Computed values

We ran DD-PBE0 on HSE06 geometries on the Te–vacancy pair in diamond cubic silicon (charge +1, spin 1/2, about Cs symmetry, nucleus: Si with 3 Si at 2.35 to 2.48 Å, 3.7 Å from the atom with the most spin, mean of 2 alike) and found that its Voronoi spin population of the atom is 0.028 electrons.